Simulation summary

At the HSE06 + spin-orbit coupling level, n-type conduction in orthorhombic BaSbF5 (Pbcm, orthorhombic) shows a maximum PF/τ at room temperature of 9.5 ×10¹⁰ W/(m K² s), a maximum PF/τ at 600 K of 25 ×10¹⁰ W/(m K² s) and a maximum PF/τ at 900 K of 35 ×10¹⁰ W/(m K² s).

According to r2SCAN meta-GGA, orthorhombic BaSn2IF5 (Pmma, orthorhombic) (remark: has imaginary modes) has an ε_∞ of 4.01, a n of 2.00, a double refraction of 0.246, a sub-bandgap reflectance of 0.112, an electronic polarizability of 22.1 Å³ per formula unit and a frequency of the highest polar LO mode of 483 cm-1.